{"formula": "amorphous RuO2 film on Ru(0001) bearing 3.8 OH/nm² (model of the native oxide on Ru)", "case": "reaction Ru(tmm)(CO)3 → Ru(tmm)(CO)2* + CO (Ru(tmm)(CO)3 = tricarbonyl(trimethylenemethane)ruthenium) at a full inhibitor layer of pyridine (bound by pyridine → pyridine*; 1.9 per nm²), less one molecule per cell,, 1.57 nm² cell", "xc": "r2SCAN+rVV10", "remark": "not checked against measurements; one patch of a glass that a learned potential made", "ΔEr for non-interacting reactants going to non-interacting products [eV]": 0.28}
{"formula": "amorphous HfO2 surface with an OH density of 6.7 nm⁻²", "case": "reaction HfCl4 → HfCl3* + Cl* at a full inhibitor layer of butyl(dimethylamino)dimethylsilane (bound by SiMe2(nBu)(NMe2) + H* → SiC6H15* + C2H7N; 2.5 per nm²), 1.19 nm² cell, gas at 10 Pa", "xc": "transition-state theory on optB88-vdW//r2SCAN+rVV10", "remark": "not checked against measurements; from a constrained structure, not a true saddle; one patch of a glass that a learned potential made; the top may be a constrained point on the way into the layer; the top of the way in, as none of the reaction's own was located; with estimated vibrations", "Arrhenius activation energy at 250 °C, relative to the adsorbed state [eV]": 1.53, "log10 k_fwd (k_fwd in s⁻¹, adsorbed reactant) at 250 °C": -3.9, "base-10 logarithm of the reactive sticking coefficient, 250 °C": -14.7}